Computed values

Zn2Ge2P2SbAs (P1), biaxially strained by +0.8% in the (001) plane by DD-RSH-CAM+SOC => calculated band gap 1.03 eV
AlSb (P4_2/mnm) by GW (G0W0 from LDA) => calculated band gap 1.14 eV; vs lab value: AlSb (F-43m): band gap 1.63 eV (300 K)
L1₂-ordered Pd3Ag, biaxially strained by -0.75% in the (001) plane by DFT-HSE06 => calculated band gap 0.00 eV
TaW2MoAs4 (Amm2) by HSE12s => calculated band gap 0.00 eV